Calculated properties

compound  space group  theory  net magnetization [Bohr magnetons per atom]
tetragonal NbBe<sub>12</sub>  I4/mmm  r2SCAN meta-GGA  0.00
monoclinic InWN<sub>3</sub>  C2/c  r2SCAN meta-GGA  0.00